compound, system, theory, remark, shortest Ag-Ta distance from the solute [Å], shortest Ag-Mo distance from the solute [Å], Bader charge of the Ag solute [e], Voronoi volume of the Ag solute [Å³]
"interfacial Ag in the Mo(110)/Ta-TaN(0001) coincidence interface (Ta-terminated TaN, WC structure type)", "most stable site, one solute atom per 1.05 nm², matched at 15:14 surface cells, rotated by 0.4°, TaN strained by 1.4% and -0.7%", r2SCAN meta-GGA, "an idealized interface, with no sites tried inside the TaN", 2.74, 2.74, -0.76, 16.8